First-principles data

α-cristobalite SiO2(101) surface with a single-silanol density of 4.9 nm⁻², reaction O-Sb(NMe2)2* + H → O-Sb(NMe2)(NMeCH2)* + H2 (hydrogen abstraction by a radical; following O-H* + Sb(NMe2)3 → O-Sb(NMe2)2* + HNMe2; the grafted Sb is bonded to one O of the surface), 1.63 nm² surface cell by RPBE//r²SCAN+rVV10 (remark: not checked against measurements) → E_ads before reaction (negative = bound) 0.06 eV, net reaction energy including product desorption, from separated reactants to separated products -0.74 eV, E(adsorbed products) − E(separated reactants), before desorption -0.74 eV, ΔE_des of the gaseous product 0.00 eV
interstitial-type O defect near the boundary of non-crystalline SiO2 on non-crystalline InGaZnO4, 4.7 Å inside amorphous InGaZnO4 from interface 1, 1×Ga + 1×In + 1×O bonding in charge state +2, 2×Ga + 2×In in charge state -2 by r2SCAN (remark: one site in one model; a metastable level in HSE06; the glass itself may hold the carrier; includes a wider rearrangement of the stack; the defect moves or rebonds away from this site; not converged with the cell's size; the same calculation in HSE06 missed its lab check) → trap energy ET − EV for the 0/-1 transition, with respect to the a-InGaZnO4 valence band 1.28 eV
clean Ru(0001) surface, band of the wag of H bonded to Ru and Si (2 modes per cell) at the reacting site after the step SiH3(NiPr2) → SiH3* + NiPr2*, cell area 1.0 nm² by rev-vdW-DF2 (remark: such values missed their lab check in r2SCAN+rVV10; the product may have lower forms) → intensity-weighted centroid of the harmonic frequencies 461 1/cm
hydroxylated monoclinic HfO2(-111), with 2.3 terminal OH and 2.3 bridging OH per nm², N atom (in C9H16HfN2; bonded to 2 C and Hf, and to Hf of the surface; N-C 1.48 Å, N-Hf 2.23 Å, N-surface Hf 2.44 Å) of the adsorbed product of the step O-Hf(C5H5)(NMe2)2* + O → O-Hf(C5H5)(NMe2)(NMeCH2)* + OH (earlier: HfCp(NMe2)3 binds at O-H and loses NMe2 as HNMe2), coverage 0.76 per nm² by PBEsol ΔSCF on r²SCAN+rVV10 geometries (remark: not checked against measurements; the product may have lower forms) → N 1s core-level shift (CLS) vs. N bonded to 2 C and Hf in gas-phase CpHf(NMe2)3, averaged over 3 such atoms 0.19 eV
wurtzite GaN (space group P63mc), In on Ga's site next to interstitial H, charge -1, atom: Ga with 1 H at 1.84 Å and 4 N at 1.95 to 2.01 Å, 1.8 Å from the defect by r2SCAN → net Bader charge on Ga in the ground state 1.63 e, Δq_Bader(Ga) relative to the pristine bulk 0.02 e
clean Si(111)-2 × 2 bearing adatoms, band of the Si-Ge stretch of GeH3 bonded to Si (mixed with the motion of the slab's own bonds; 2 modes per cell) at the reacting site after the step Ge2H6(g) → GeH3* + GeH3* (at an adatom and the nearest rest atom (bare Si and bare Si)), cell area 1.5 nm² by rev-vdW-DF2 (remark: the product may have lower forms; less sure, as it couples to atoms that were held) → intensity-weighted centroid of the harmonic frequencies 420 1/cm
a-In-Zn-O (cation ratio In:Zn = 1:3), O atom (bonded to 2 In and 2 Zn; 2.99 Å from the defect) at an O vacancy holding one H (charge -1; as H on metal; the missing O was bonded to 3 In and 1 Zn; nearest metals In at 1.6 Å, In at 2.0 Å, Zn at 2.3 Å, In at 2.7 Å and In at 3.6 Å) by r2SCAN (remark: such values missed their lab check; a learned potential made the glass; it may ionize in a larger cell; metals trap two of the electrons, and in HSE06 such forms are almost never as stable as charge +1) → electric quadrupole coupling constant C_Q of the O-17 nucleus 2.73 MHz, η (EFG) 0.25
W (space group Im-3m), ordered alloy with Cr on 1 of 16 W sites, charge-neutral W15Cr cell with Pm-3m symmetry, uniaxial tensile loading along [100], all other stress components relaxed to zero by PBEsol → Cauchy stress at 15% tensile strain 28.7 GPa, Cauchy stress at 17.5% tensile strain 27.5 GPa
bare (11-20) face of AlN, neutral Be atom on Al's site, 1.07 nm² supercell by HSE06-D3(BJ)//r²SCAN+rVV10 (remark: includes a rearrangement of the surface; its k-points omit Γ, so the gap may be too wide) → computed gap of the thin slab with its surface states (with Be in the fourth atomic layer) 1.69 eV, highest occupied level of the slab (with Be in the fourth atomic layer, relative to vacuum) -6.33 eV, lowest unoccupied level of the slab (with Be in the fourth atomic layer, relative to vacuum) -4.64 eV, computed gap of the thin slab with its surface states (with Be in the fifth atomic layer) 1.72 eV, highest occupied level of the slab (with Be in the fifth atomic layer, relative to vacuum) -6.56 eV, lowest unoccupied level of the slab (with Be in the fifth atomic layer, relative to vacuum) -4.83 eV
β-Si3N4(0001) functionalized with 6.0 NH2 and 6.0 NH per square nanometer, reaction N-H* + BMe3 → N-BMe2* + CH4 (first ligand exchange), 1.50 nm² supercell by transition-state theory on HSE06-D3(BJ)//r²SCAN+rVV10 with a CCSD(T) cluster correction (remark: r2SCAN+rVV10 missed its lab check on barriers) → base-10 logarithm of the forward reaction rate constant (s⁻¹) from the adsorbed complex at 300 °C -0.8, base-10 logarithm of the forward reaction rate constant (s⁻¹) from the adsorbed complex at 400 °C 1.4
H/Ge(100)-(2×1) with H-Ge-Ge-H dimers, etch step (*Ge)2(*GeH)GeF + HF(g) + H2O(g) → (*Ge)2GeF2 + *GeH2 + H2O(g) (HF breaking the Ge-Ge dimer bond, with H2O as the proton's relay), 1.28 nm² surface cell by HSE06-D3(BJ)//r²SCAN+rVV10 (remark: r2SCAN+rVV10 missed its lab check on barriers) → activation barrier relative to the adsorbed reactants 1.46 eV
the reaction Co(acac)2* → Co(acac)* + acac* on Co/Si-terminated CoSi(100) precovered with 14.1 Si per nm², 1.56 nm² cell, acac: acetylacetonate by rev-vdW-DF2 (remark: the surface itself rearranges; DFT didn't follow the whole path) → Co–O distance in the transition state, breaking bond 2.01 angstrom, absolute value of the transition-state imaginary frequency, frozen slab 45 1/cm, total net Bader charge of the adsorbed species in the TS geometry -2.29 e, zero-point energy correction to the forward activation energy -0.06 eV
reaction Mo(CH2CHCH2)Cp(CO)2* → Mo(CH2CHCH2)Cp(CO)* + CO* on Mo(111) by optB88-vdW//rev-vdW-DF2 (remark: this method puts whole depositions too far uphill; an adsorbate's ring lies on the surface, and has nearly left its metal) → reaction energy at infinite separation of the adsorbed species -0.41 eV
bare monoclinic ZrO2(-111), ligand transfer O* + BBr3 → O-BBr2* + Br*, which hands Br to a top Zr atom (originally bonded to 6 O), 1.33 nm² cell by RPBE//r²SCAN+rVV10 (remark: not checked against measurements; a higher saddle may lie on the way; the ligand ends on another atom; the saddle covers only a later part of the step; the saddle covers only part of the step) → reverse reaction barrier 0.28 eV
transition state in the aqueous cleavage of the Si-H bond of SiH(SiH3)2-H (a cluster model of silicon) by HF, no further explicit waters, etchant at 1 mol/L, direct path with no adduct; at this point: Si-F forms, Si-H breaks and H transfer by ωB97M-V/SMD//B3LYP-D4 → Si-H WBO (bond to leaving group) 0.37, intrinsic atomic orbital (IAO) charge on the Si center 0.48 e, leaving H atom charge (IAO) -0.02 e, WBI(Si–F, forming) 0.16
V_O–2H complex near the interface of SiO2 on the polar GaN faces, SiO2/GaN interface #2 (N-polar, (000-1)), 1.4 Å on the amorphous SiO2 side by HISS (remark: one site in one model; includes a wider rearrangement of the stack; the passivant doesn't stay bonded at the defect; a nearby site is lower; a lower state of another sort isn't counted; not checked against measurements) → energy released on binding 2 free H atoms, EF = E_VBM of GaN 7.28 eV
amorphous In-Ga oxide (In:Ga = 1:5), O atom (bonded to 3 Ga; 2.98 Å from the defect) at an O vacancy (charge 0; the missing O was bonded to 3 Ga; nearest metals Ga at 1.5 Å, Ga at 1.6 Å, Ga at 2.3 Å, In at 3.5 Å and Ga at 3.7 Å) by r2SCAN (remark: not checked against measurements; a learned potential made the glass; with the core hole its sign may differ) → initial-state contribution to the O 1s binding energy shift from the average over O atoms in the defect-free film 0.72 eV, defect-induced initial-state shift in the O 1s binding energy of the same atom -0.09 eV
amorphous In-Ga-Zn oxide (In:Ga:Zn = 2:1:2), Zn atom (bonded to 4 O; 2.66 Å from the defect) at an O vacancy (charge +2; the missing O was bonded to 1 In, 1 Ga and 1 Zn; nearest metals Zn at 2.7 Å, Zn at 2.7 Å, Ga at 2.8 Å, In at 3.1 Å and Ga at 3.6 Å) by HSE06 on r²SCAN geometries (remark: such values missed their lab check; a learned potential made the glass; includes a lasting rearrangement of the glass) → QCC C_Q for Zn-67 47.3 MHz
amorphous 5:1:6 indium-gallium-zinc oxide, O atom (bonded to 1 In, 1 Ga and 2 Zn; to 1 In, 1 Ga and 1 Zn without the defect; 2.16 Å from the defect) at an O vacancy (charge +2; the missing O was bonded to 4 Zn; nearest metals Zn at 2.0 Å, Zn at 2.1 Å, Zn at 2.1 Å, Zn at 2.3 Å and Ga at 3.3 Å) by LAK on r²SCAN geometries (remark: such values missed their lab check; a learned potential made the glass) → electric quadrupole coupling constant C_Q of the O-17 nucleus 3.74 MHz
Nb(CH3)3Cl2 adsorbed on Cl-precovered (7.8 nm⁻²) Si-terminated NbSi2(10-12), surface cell area 1.53 nm² by RPBE//rev-vdW-DF2 (remark: the same calculation in rev-vdW-DF2 missed its lab check on clean surfaces; the surface itself rearranges; an adsorbed state may be short-lived; the layer has a lower arrangement that the search missed) → chemisorption or physisorption energy (negative if bound) 0.30 eV
amorphous Al2O3 with 7.2 OH per nm², C atom (in a molecule with no bond to the surface; bonded to 3 H and Hf; one of 2 alike) of intact adsorbed HfCp2Me2, coverage 0.90 per nm² by PBEsol ΔSCF on r²SCAN+rVV10 geometries (remark: not checked against measurements; one small patch, and a learned potential made the glass; the surface is metastable, as it has a lower form) → core-level C 1s binding-energy shift (relative to C bonded to 3 H and Hf in gaseous HfCp2Me2) -0.67 eV
diffusion of the interstitial N along the coincidence interface of Al3Sc(111) with Ti(0001), 1:4 coincidence cell, rotation angle 0°, Ti strained by -1.6% and -1.6% by r2SCAN (remark: this method missed its lab check; an idealized interface; the defect probably lies lower away from the interface) → defect segregation energy, E_seg, from the Al3Sc bulk to the boundary (negative for attraction) -1.71 eV
CdTe (F-43m) at a substitutional Sb doping level of 4.5×10²⁰ cm⁻³ (Te-site dopant fraction x = 3.12%), periodically repeated neutral impurity, at the pure host's r2SCAN+rVV10 lattice constants, SOC not included by HSE06 on r²SCAN geometries (remark: this method missed its lab check) → blue shift of the absorption edge 0.120 eV
NbCl5 + In(CH3)3 → Nb(CH3)Cl4 + In(CH3)2Cl (gas-phase ligand exchange) by collision theory for hard spheres 5 Å across (remark: not checked against measurements; no saddle was found, and the real rate may be far lower) → common logarithm of an upper bound on the second-order rate coefficient in cm³ molecule⁻¹ s⁻¹ at 100 °C in the infinite-pressure limit -9.7, common logarithm of an upper bound on the second-order rate coefficient in cm³ molecule⁻¹ s⁻¹ at 200 °C in the infinite-pressure limit -9.6, common logarithm of an upper bound on the second-order rate coefficient in cm³ molecule⁻¹ s⁻¹ at 300 °C in the infinite-pressure limit -9.6, common logarithm of an upper bound on the second-order rate coefficient in cm³ molecule⁻¹ s⁻¹ at 400 °C in the infinite-pressure limit -9.5